According to PBEsol, Cu substituting for Ru (site 1 of 4) in Ru7CoAl8 (Cmmm) (1 in 14) has a density of states within about 0.4 eV of the Fermi level of 0.686 states/eV per atom.
At the LDA level, a Cd_{Al} center (8-fold site) in ScCu4ZnAl2 (P4/mmm) (1 in 8) shows a density of states within about 0.4 eV of the Fermi level of 0.375 states/eV per atom.
At the MACE-MPA-0 (machine-learned potential) level, TaPd2Au6 (C2/m) shows a lowest optical phonon at the zone centre (negative if imaginary) of 62.22 cm⁻¹.
At the HSE06 level, a (101)-oriented BaSr2Fe2O6 surface (I4/mmm) (11.3 Å film) (remark: not the ground state) shows a magnetic moment of 0.9 μB per atom.
At the HSE06 level, Rb5AuO2Te (P4/mmm) shows an elastic constant C44 of 6.95 GPa, a Poisson's ratio (Hill average) of 0.301, a longitudinal speed of sound in a polycrystal of 2.841 km/s, a transverse speed of sound in a polycrystal of 1.516 km/s and an elastic Debye temperature of 155.2 K.
According to r2SCAN, a neutral Ge vacancy (site 5 of 5) in SnGe5 (P-3m1) (36-atom cell) has a mean outward shift of the defect site's first shell of neighbours of -0.303 Å and a largest shift of a host atom of 0.509 Å.
According to HSE06, a neutral C_{i} center in RhPt2Cu8 (C2/m) (33-atom cell) has a density of states within about 0.4 eV of the Fermi level of 0.282 states/eV per atom.
At the HSE06@PBE level, a sheet of Pb4S2TeSe shows a computed band gap of 1.7 eV.
At the r2SCAN level, Ta3Nb4Rh (P4/mmm) shows a formation energy of -0.1 eV per atom.
According to optPBE-vdW, a (11-20)-oriented La2Pd2SiAs surface (P-6m2) (8.6 Å film) has a density of states within about 0.2 eV of the Fermi level of 0.722 states/eV per atom.
According to r2SCAN, a Sb_{Se} center (site 2 of 5) in Cd4Zn2Se5Te (P3m1) (1 in 15) has a substitution energy of 2.4 eV.
According to r2SCAN+D3(BJ), K2NaGaH6 (Fm-3m) (remark: doubtful: the cell and its end members may not have kept one structure) has an energy of mixing from K3GaH6 and Na3GaH6 in the Fm-3m structure of -79.68 meV/atom.